DFT results

We ran r2SCAN on PtSi/AlSb(110) and found that its interface energy is 0.230 J/m².
We ran r2SCAN on HfSi2/Si(110) and found that its interface energy is 1.25 J/m².
When Tb on InAlAs2(001) is calculated with r2SCAN, the interface energy is -3.34 J/m².
We ran r2SCAN on Au/InAs(110) and found that its interface energy is 0.478 J/m².
We ran r2SCAN on IrGe/InGaP2(001) and found that its interface energy is 0.858 J/m².
We ran r2SCAN on TiGe2/AlAs(001) and found that its interface energy is 1.03 J/m².
When Ru2Si/InAs(100) is calculated with r2SCAN, the interface energy is 1.23 J/m².
We ran r2SCAN on WGe2/Ge(100) and found that its interface energy is 1.14 J/m².
We ran r2SCAN on Re/Ga2AsP(001) and found that its interface energy is 1.40 J/m².
When La/BAs(110) is calculated with r2SCAN, the interface energy is -2.73 J/m².
We ran r2SCAN on Ag/ZnSe(001) and found that its interface energy is 0.756 J/m².
When Zr5Si3 on Ge(110) is calculated with r2SCAN, the interface energy is 0.0846 J/m².
We ran r2SCAN on HfGe2 on InAlAs2(001) and found that its interface energy is -0.156 J/m².
When Cr/CdTe(110) is calculated with r2SCAN, the interface energy is 2.14 J/m².
We ran r2SCAN on PdIn/Ga2AsP(110) and found that its interface energy is 0.874 J/m².
When NiGa/ZnS(001) is calculated with r2SCAN, the interface energy is 0.969 J/m².
We ran r2SCAN on PdSi/Si(111) and found that its interface energy is 0.998 J/m².
When Gd5Si3/Si(100) is calculated with r2SCAN, the interface energy is 0.408 J/m².
When Sb/ZnSe(001) is calculated with r2SCAN, the interface energy is 0.687 J/m².
When Ir/AlAs(110) is calculated with r2SCAN, the interface energy is 0.645 J/m².
When NbB2/GaAs(100) is calculated with r2SCAN, the interface energy is 1.22 J/m².
When WGe2/CdS(10-10) is calculated with r2SCAN, the interface energy is 1.39 J/m².
When Ho on GaP(001) is calculated with r2SCAN, the interface energy is -2.96 J/m².
We ran r2SCAN on TiSi2/ZnSe(001) and found that its interface energy is 1.14 J/m².
When Ti/InAs(100) is calculated with r2SCAN, the interface energy is -0.983 J/m².
We ran r2SCAN on NiSi2/SiGe(110) and found that its interface energy is 0.977 J/m².
We ran r2SCAN on TiN/ZnTe(001) and found that its interface energy is 1.50 J/m².
When La on Ge(110) is calculated with r2SCAN, the interface energy is -4.13 J/m².
We ran r2SCAN on Be on AlP(110) and found that its interface energy is 1.85 J/m².
We ran r2SCAN on Nb5Si3 on Ge(001) and found that its interface energy is 1.23 J/m².
We ran r2SCAN on VSi2/AlGaSb2(001) and found that its interface energy is 1.72 J/m².
When Yb on ZnTe(110) is calculated with r2SCAN, the interface energy is -3.64 J/m².